Calculated properties

According to DFT-HSE06, a Ga dangling bond with N_3 back-bonding and an added Br, near the SiO2/GaN interface on the polar faces (distance from interface 1 0.7 Å, within GaN, (0001) Ga-face in contact with SiO2) (remark: one site in one model; the site was built around H, so may be tight; a lower structure may be missing; the passivant doesn't stay bonded at the defect; the defect moves or rebonds away from this site; not checked against measurements) has an energy gain on capture of a free Br atom (positive if bound) without change of the charge state 0 of 2.98 eV, an energy gain on capture of a free Br atom (positive if bound) without change of the charge state -1 of 3.14 eV, a bromine binding energy referenced to the isolated atom (Fermi energy at the center of the GaN bandgap, positive if favorable) of 1.59 eV and an energy gain on capture of a neutral Br atom from vacuum (Fermi level at the GaN conduction-band minimum, positive if exothermic) of 2.98 eV.